- Sn2Ge7CSi2 (P1): GGA-PBEsol (remark: doubtful: the cell and its end members may not have kept one structure) energy of mixing from SnGe4Si and SnC4Si in the Cm structure 68.60 meV/atom